r²SCAN gives NdCo₄B₄ [No. 86] a mean Bader basin volume (Nd) of 16.8 Å³, a mean Bader basin volume (Co) of 10.5 Å³ and a mean Bader basin volume (B) of 8.6 Å³.
r2SCAN+rVV10 gives Mg<sub>2</sub>In<sub>2</sub>Se<sub>5</sub> [P-3m1] a mean Bader basin volume (Mg) of 6.2 Å³, a mean Bader basin volume (In) of 20.6 Å³ and a mean Bader basin volume (Se) of 35.3 Å³.
r²SCAN gives GdPdP [P6<sub>3</sub>/mmc] a mean Bader basin volume (Gd) of 16.7 Å³, a mean Bader basin volume (Pd) of 19.9 Å³ and a mean Bader basin volume (P) of 20.9 Å³.
r²SCAN gives TmFe₆Ga₆ [No. 71] a mean Bader basin volume (Tm) of 14.5 Å³, a mean Bader basin volume (Fe) of 12.7 Å³ and a mean Bader basin volume (Ga) of 15.4 Å³.
r2SCAN+U gives V6O13 [C2/m] a mean Bader basin volume (V) of 6.9 Å³ and a mean Bader basin volume (O) of 13.3 Å³.
r²SCAN gives LaInGe<sub>2</sub> [P4/mmm] a mean Bader basin volume (La) of 21.6 Å³, a mean Bader basin volume (In) of 23.5 Å³ and a mean Bader basin volume (Ge) of 24.6 Å³.
r2SCAN+rVV10 gives C10H10Cl6CoN2 [P-1] a mean Bader basin volume (N) of 13.2 Å³, a mean Bader basin volume (H) of 4.9 Å³, a mean Bader basin volume (Co) of 12.4 Å³, a mean Bader basin volume (C) of 9.9 Å³ and a mean Bader basin volume (Cl) of 32.2 Å³.
r²SCAN gives ZrCoAl<sub>3</sub> [Pnma] a mean Bader basin volume (Zr) of 16.9 Å³, a mean Bader basin volume (Co) of 28.9 Å³ and a mean Bader basin volume (Al) of 11.1 Å³.
r²SCAN gives CrRuIr<sub>2</sub> [Pmm2] a mean Bader basin volume (Cr) of 9.2 Å³, a mean Bader basin volume (Ru) of 13.1 Å³ and a mean Bader basin volume (Ir) of 16.1 Å³.
r²SCAN gives Y<sub>2</sub>NbIr<sub>4</sub>Si<sub>3</sub> [P-4m2] a mean Bader basin volume (Y) of 14.5 Å³, a mean Bader basin volume (Nb) of 14.0 Å³, a mean Bader basin volume (Ir) of 23.6 Å³ and a mean Bader basin volume (Si) of 11.9 Å³.
r²SCAN predicts that SrRh<sub>4</sub>Sn<sub>6</sub> [I-42m] has a mean Bader basin volume (Sr) of 18.3 Å³, a mean Bader basin volume (Rh) of 20.3 Å³ and a mean Bader basin volume (Sn) of 23.0 Å³.
r²SCAN predicts that Ti<sub>2</sub>AuZn<sub>3</sub> [Fmmm] has a mean Bader basin volume (Ti) of 11.5 Å³, a mean Bader basin volume (Au) of 23.3 Å³ and a mean Bader basin volume (Zn) of 15.6 Å³.
r2SCAN+rVV10 gives NaLiY<sub>2</sub>Te<sub>4</sub> [P2/m] a mean Bader basin volume (Na) of 9.5 Å³, a mean Bader basin volume (Li) of 4.5 Å³, a mean Bader basin volume (Y) of 16.3 Å³ and a mean Bader basin volume (Te) of 48.0 Å³.
r2SCAN+U predicts that MnTi<sub>3</sub>Sn<sub>2</sub>(PO<sub>4</sub>)<sub>6</sub> [R3] has a mean Bader basin volume (Mn) of 10.2 Å³, a mean Bader basin volume (Ti) of 6.8 Å³, a mean Bader basin volume (Sn) of 24.2 Å³, a mean Bader basin volume (P) of 2.8 Å³ and a mean Bader basin volume (O) of 15.7 Å³.
r²SCAN predicts that BaNiN<sub>3</sub> [C2/m] has a mean Bader basin volume (Ba) of 28.1 Å³, a mean Bader basin volume (Ni) of 16.5 Å³ and a mean Bader basin volume (N) of 16.6 Å³.
r²SCAN predicts that Ca<sub>2</sub>Au<sub>7</sub>In [P-4m2] has a mean Bader basin volume (Ca) of 14.1 Å³, a mean Bader basin volume (Au) of 24.3 Å³ and a mean Bader basin volume (In) of 18.2 Å³.